[DFT-r2SCAN] rhombohedral MgCd2ZnSe4 in No. 160: E_f = -0.94 eV/atom